Crystal; Space group; System; Method; Remark; Result
Ge2N2O; Cmc21, no. 36; +1.6% biaxial strain in the (001) plane, other dimensions held; GGA-PBEsol; doubtful; "mean nearest-neighbor separation 1.795 Å; shortest Ge nearest-neighbour distance 1.772 Å"
cobalt nickel silicide Co3NiSi8; Pmmm, no. 47; +3% uniaxial strain along [001]; SevenNet-l3i5 (machine-learned potential); -; volume 13.0 Å^3/atom
lead hafnium tin sulfide Pb2HfSnS6; Pmm2, no. 25; -; DFT-LDA; doubtful: the gap is so narrow that the bands may be crossed or inverted; theoretical electronic band gap 0.03 eV
Pt3TeSSe4; Cm, no. 8; at 2 GPa; rev-vdW-DF2; -; DOS near EF (about ±0.2 eV) 0.242 states/eV per atom
HfZr3C2N2; Cm, no. 8; -4.5% biaxial strain in the (001) plane; PET-OMAD-S (machine-learned potential); -; "energy difference ΔE with respect to the unstrained lattice 84.95 meV atom⁻¹; average in-plane stress (σxx + σyy)/2 (tensile > 0) -27.08 GPa"
scandium gallium oxide ScGaO3; R3c, no. 161; -; r²SCAN; -; minimum optical phonon frequency ω_min at the Γ point (imaginary modes negative) 174.7 1/cm
Sn2GeSiO8; I-4, no. 82; -; rigid-ion Morse (force field); -; volume 10.5 Å^3/atom
Sn2Ge2SSe3; Pm, no. 6; at 3 GPa; rev-vdW-DF2; -; volume 23.0 Å^3/atom
tantalum chromium selenide Ta3CrSe8; -; nanosheet; r²SCAN; doubtful; largest on-site spin moment 2.262 Bohr magnetons
Rh2VSn; Fm-3m; -; WC; -; magnetization M 0.59 μ_B/atom
Pb2GeSiO8; Cmm2, no. 35; -; SevenNet-l3i5 (machine-learned potential); -; formation energy per atom -1.35 eV/atom
titanium palladium silicide TiPdSi2; Pmc21, no. 26; -0.5% biaxial strain in the (100) plane; r²SCAN; -; DOS near EF (about ±0.2 eV) 0.380 states/eV per atom